{"compound": "amorphous Ga-Zn oxide (Ga:Zn = 2:1)", "system": "O atom (neighbours Ga at 1.87 Å (which has 4 O), Zn at 2.02 Å (3 O), Zn at 2.10 Å (4 O), Ga at 2.31 Å (4 O); 2.75 Å from the defect) at an O vacancy holding one H (charge 0; as H on metal; the missing O was bonded to 2 Ga and 1 Zn; nearest metals Zn at 1.7 Å, Ga at 1.8 Å, Ga at 2.2 Å, Zn at 3.8 Å and Zn at 3.8 Å)", "method": "HSE06 on r2SCAN geometries", "remark": "not checked against measurements; a learned potential made the glass; the structure isn't a minimum in HSE06; it may ionize in a larger cell; this form is never the stable one in HSE06", "isotropic hyperfine interaction constant of the ¹⁷O nucleus [MHz]": -118, "smallest-magnitude principal value of the ¹⁷O hyperfine tensor [MHz]": -109, "¹⁷O hyperfine coupling A_yy (intermediate-magnitude principal value) [MHz]": -109, "largest-magnitude principal component of the oxygen-17 hyperfine interaction [MHz]": -136}
{"compound": "amorphous Ga-Zn oxide (Ga:Zn = 5:1)", "system": "O atom (neighbours Ga at 1.89 Å (which has 5 O), Ga at 1.91 Å (3 O), Ga at 2.03 Å (5 O), Zn at 2.38 Å (5 O); 2.5 Å from the defect) at an O vacancy with two H 2.3 and 2.4 Å away (charge +1; as H2; the missing O was bonded to 3 Ga; the metals nearest to the vacant site are Ga at 1.7 Å, Ga at 2.6 Å, Ga at 2.8 Å, Ga at 2.9 Å and Ga at 3.4 Å)", "method": "r2SCAN", "remark": "not checked against measurements; a learned potential made the glass; this form is never the stable one in HSE06", "isotropic hyperfine interaction constant of the ¹⁷O nucleus [MHz]": -66.1, "smallest-magnitude principal value of the ¹⁷O hyperfine tensor [MHz]": -55.7, "¹⁷O hyperfine coupling A_yy (intermediate-magnitude principal value) [MHz]": -56.3, "largest-magnitude principal component of the oxygen-17 hyperfine interaction [MHz]": -86.3}
{"compound": "amorphous oxide with a metal composition of In:Ga:Zn = 2:1:2", "system": "O atom (neighbours Zn at 1.91 Å (which has 3 O), In at 2.23 Å (6 O), In at 2.24 Å (6 O); 2.44 Å from the defect) at an O vacancy with one H 3.3 Å away (charge 0; as H on metal; the missing O was bonded to 1 In, 1 Ga and 1 Zn; the metals nearest to the vacant site are In at 1.7 Å, Zn at 2.1 Å, In at 2.2 Å, Ga at 3.4 Å and In at 3.5 Å)", "method": "HSE06 on r2SCAN geometries", "remark": "not checked against measurements; a learned potential made the glass; this form is never the stable one in HSE06", "isotropic hyperfine interaction constant of the ¹⁷O nucleus [MHz]": -24.6, "smallest-magnitude principal value of the ¹⁷O hyperfine tensor [MHz]": -16.1, "¹⁷O hyperfine coupling A_yy (intermediate-magnitude principal value) [MHz]": -16.4, "largest-magnitude principal component of the oxygen-17 hyperfine interaction [MHz]": -41.4}
{"compound": "amorphous oxide with a metal composition of In:Ga:Zn = 1:1:2", "system": "O atom (neighbours Ga at 1.82 Å (which has 4 O), Ga at 1.86 Å (3 O), Zn at 1.97 Å (4 O); 3.42 Å from the defect) at an O vacancy with one H 2.2 Å away (charge 0; as H on metal; the missing O was bonded to 2 Ga and 1 Zn; the metals nearest to the vacant site are Ga at 1.9 Å, Zn at 2.5 Å, Ga at 2.7 Å, Zn at 3.1 Å and Zn at 3.2 Å)", "method": "LAK on r2SCAN geometries", "remark": "not checked against measurements; a learned potential made the glass; this form is never the stable one in HSE06", "isotropic hyperfine interaction constant of the ¹⁷O nucleus [MHz]": -70.9, "smallest-magnitude principal value of the ¹⁷O hyperfine tensor [MHz]": -58.6, "¹⁷O hyperfine coupling A_yy (intermediate-magnitude principal value) [MHz]": -58.9, "largest-magnitude principal component of the oxygen-17 hyperfine interaction [MHz]": -95.2}
{"compound": "amorphous oxide with a metal composition of In:Ga:Zn = 3:1:1", "system": "O atom (neighbours Ga at 1.85 Å (which has 5 O), Zn at 2.06 Å (5 O), In at 2.11 Å (4 O), In at 2.20 Å (6 O); 3.53 Å from the defect) at an O vacancy holding one H (charge 0; as H on metal; the missing O was bonded to 3 In; nearest metals In at 2.0 Å, In at 2.1 Å, In at 2.1 Å, Ga at 3.5 Å and In at 3.8 Å)", "method": "HSE06 on r2SCAN geometries", "remark": "not checked against measurements; a learned potential made the glass; it may ionize in a larger cell; this form is never the stable one in HSE06", "isotropic hyperfine interaction constant of the ¹⁷O nucleus [MHz]": -112, "smallest-magnitude principal value of the ¹⁷O hyperfine tensor [MHz]": -96.0, "¹⁷O hyperfine coupling A_yy (intermediate-magnitude principal value) [MHz]": -97.0, "largest-magnitude principal component of the oxygen-17 hyperfine interaction [MHz]": -143}
{"compound": "amorphous In-Ga-Zn oxide (In:Ga:Zn = 2:1:1)", "system": "O atom (neighbours Ga at 1.84 Å (which has 4 O), Ga at 1.92 Å (5 O), In at 2.09 Å (3 O); 3.46 Å from the defect) at an O vacancy holding one H (charge 0; as H on metal; the missing O was bonded to 2 In and 1 Ga; nearest metals In at 1.7 Å, Ga at 2.0 Å, In at 2.2 Å, Zn at 3.8 Å and In at 3.9 Å)", "method": "LAK on r2SCAN geometries", "remark": "not checked against measurements; a learned potential made the glass; it may ionize in a larger cell; this form is never the stable one in HSE06", "isotropic hyperfine interaction constant of the ¹⁷O nucleus [MHz]": -38.6, "smallest-magnitude principal value of the ¹⁷O hyperfine tensor [MHz]": -29.5, "¹⁷O hyperfine coupling A_yy (intermediate-magnitude principal value) [MHz]": -29.8, "largest-magnitude principal component of the oxygen-17 hyperfine interaction [MHz]": -56.6}
{"compound": "amorphous oxide with a metal composition of In:Ga:Zn = 1:4:1", "system": "O atom (neighbours Ga at 1.90 Å (which has 4 O), Ga at 1.91 Å (3 O), In at 2.08 Å (4 O); 2.65 Å from the defect) at an O vacancy holding one H (charge 0; as H on metal; the missing O was bonded to 3 Ga; nearest metals Ga at 1.8 Å, Ga at 2.1 Å, Ga at 2.3 Å, Zn at 2.8 Å and Ga at 3.1 Å)", "method": "LAK on r2SCAN geometries", "remark": "not checked against measurements; a learned potential made the glass; this form is never the stable one in HSE06", "isotropic hyperfine interaction constant of the ¹⁷O nucleus [MHz]": -62.6, "smallest-magnitude principal value of the ¹⁷O hyperfine tensor [MHz]": -54.4, "¹⁷O hyperfine coupling A_yy (intermediate-magnitude principal value) [MHz]": -54.6, "largest-magnitude principal component of the oxygen-17 hyperfine interaction [MHz]": -79.0}
{"compound": "amorphous oxide with a metal composition of In:Ga:Zn = 5:1:6", "system": "O atom (neighbours Zn at 1.97 Å (which has 5 O), In at 2.20 Å (6 O), In at 2.27 Å (4 O), In at 2.28 Å (5 O); 3.11 Å from the defect) at an O vacancy holding one H (charge 0; as H on metal; the missing O was bonded to 2 In and 2 Zn; nearest metals Zn at 1.9 Å, In at 2.0 Å, In at 2.0 Å, Zn at 2.3 Å and Zn at 3.1 Å)", "method": "LAK on r2SCAN geometries", "remark": "not checked against measurements; a learned potential made the glass; it may ionize in a larger cell; this form is never the stable one in HSE06", "isotropic hyperfine interaction constant of the ¹⁷O nucleus [MHz]": -78.0, "smallest-magnitude principal value of the ¹⁷O hyperfine tensor [MHz]": -62.0, "¹⁷O hyperfine coupling A_yy (intermediate-magnitude principal value) [MHz]": -62.0, "largest-magnitude principal component of the oxygen-17 hyperfine interaction [MHz]": -111}
{"compound": "amorphous In-Ga-Zn oxide (In:Ga:Zn = 4:1:1)", "system": "O atom (neighbours In at 2.15 Å (which has 4 O), In at 2.22 Å (5 O), In at 2.27 Å (6 O), In at 2.31 Å (6 O); 2.85 Å from the defect) at an O vacancy with one H 2.9 Å away (charge 0; as H on metal; the missing O was bonded to 3 In and 1 Zn; the metals nearest to the vacant site are In at 2.1 Å, In at 2.2 Å, Zn at 2.3 Å, In at 2.3 Å and In at 3.6 Å)", "method": "r2SCAN", "remark": "not checked against measurements; a learned potential made the glass; it may ionize in a larger cell; this form is never the stable one in HSE06", "isotropic hyperfine interaction constant of the ¹⁷O nucleus [MHz]": -45.5, "smallest-magnitude principal value of the ¹⁷O hyperfine tensor [MHz]": -36.4, "¹⁷O hyperfine coupling A_yy (intermediate-magnitude principal value) [MHz]": -36.5, "largest-magnitude principal component of the oxygen-17 hyperfine interaction [MHz]": -63.6}
{"compound": "amorphous In-Ga-Zn oxide (In:Ga:Zn = 5:1:3)", "system": "O atom (neighbours In at 2.02 Å (which has 4 O), In at 2.17 Å (6 O), In at 2.18 Å (6 O); 3.15 Å from the defect) at an O vacancy with one H 2.3 Å away (charge 0; as H on metal; the missing O was bonded to 3 In and 1 Zn; the metals nearest to the vacant site are In at 1.9 Å, In at 2.0 Å, In at 2.7 Å, Zn at 2.7 Å and In at 3.4 Å)", "method": "LAK on r2SCAN geometries", "remark": "not checked against measurements; a learned potential made the glass; the structure isn't a minimum in HSE06; this form is never the stable one in HSE06", "isotropic hyperfine interaction constant of the ¹⁷O nucleus [MHz]": -41.5, "smallest-magnitude principal value of the ¹⁷O hyperfine tensor [MHz]": -29.2, "¹⁷O hyperfine coupling A_yy (intermediate-magnitude principal value) [MHz]": -29.8, "largest-magnitude principal component of the oxygen-17 hyperfine interaction [MHz]": -65.4}
{"compound": "amorphous oxide with a metal composition of In:Ga:Zn = 10:1:1", "system": "O atom (neighbours In at 2.08 Å (which has 5 O), In at 2.19 Å (5 O), In at 2.22 Å (4 O), In at 2.43 Å (5 O); 3.19 Å from the defect) at an O vacancy (charge +1; the missing O was bonded to 2 In and 1 Ga; nearest metals In at 1.8 Å, In at 2.2 Å, Ga at 2.8 Å, In at 3.2 Å and In at 3.5 Å)", "method": "r2SCAN", "remark": "not checked against measurements; a learned potential made the glass; it may ionize in a larger cell; this form is never the stable one in HSE06", "isotropic hyperfine interaction constant of the ¹⁷O nucleus [MHz]": -58.1, "smallest-magnitude principal value of the ¹⁷O hyperfine tensor [MHz]": -43.1, "¹⁷O hyperfine coupling A_yy (intermediate-magnitude principal value) [MHz]": -43.3, "largest-magnitude principal component of the oxygen-17 hyperfine interaction [MHz]": -87.9}
{"compound": "In-Zn-O in the amorphous phase (In:Zn at. ratio 1:5)", "system": "O atom (neighbours Zn at 1.97 Å (which has 3 O), Zn at 1.97 Å (4 O), In at 2.21 Å (6 O), Zn at 2.23 Å (5 O); 3.24 Å from the defect) at an O vacancy with one H 2.1 Å away (charge 0; as H on metal; the missing O was bonded to 4 Zn; the metals nearest to the vacant site are Zn at 1.9 Å, Zn at 2.0 Å, Zn at 2.1 Å, Zn at 2.4 Å and Zn at 2.7 Å)", "method": "HSE06 on r2SCAN geometries", "remark": "not checked against measurements; a learned potential made the glass; it may ionize in a larger cell; this form is never the stable one in HSE06", "isotropic hyperfine interaction constant of the ¹⁷O nucleus [MHz]": -36.8, "smallest-magnitude principal value of the ¹⁷O hyperfine tensor [MHz]": -30.6, "¹⁷O hyperfine coupling A_yy (intermediate-magnitude principal value) [MHz]": -30.9, "largest-magnitude principal component of the oxygen-17 hyperfine interaction [MHz]": -48.9}